Within r2SCAN+rVV10, Im-3m W(110) on F-43m ZnS(110) is found to have a shortest distance across of 2.43 Å and an interface dipole of 1.01 eV.
Within r2SCAN+rVV10, NbAu$_{2}$(10-11) on AlGaN$_{2}$(010) [wurtzite (10-10)] is found to have a shortest distance across of 2.12 Å and an interface dipole of 0.255 eV.
Within r2SCAN+rVV10, NdGa$_{2}$(10-12) on cubic strontium zirconate (100) is found to have a shortest distance across of 2.50 Å and an interface dipole of 0.684 eV.
ScPd$_{3}$(100) on silicon(100) was studied in r2SCAN+rVV10, where its shortest distance across equals 2.37 Å and its interface dipole equals -0.396 eV.
Within r2SCAN+rVV10, Fm-3m Au(111) on Pbam Bi2Al4O9(010) is found to have a shortest distance across of 2.62 Å and an interface dipole of 1.10 eV.
Within r2SCAN+rVV10, Cmcm YGe(001) on P63mc GaN(10-10) is found to have a shortest distance across of 2.26 Å and an interface dipole of -1.13 eV.
Within r2SCAN+rVV10, C2/c SrAl4O7(001) on Pn-3m SiC2N4(110) is found to have a shortest distance across of 1.62 Å.
Cmcm YGe(010) on Fm-3m SrO(100) was studied in r2SCAN+rVV10, where its shortest distance across equals 2.12 Å and its interface dipole equals 1.93 eV.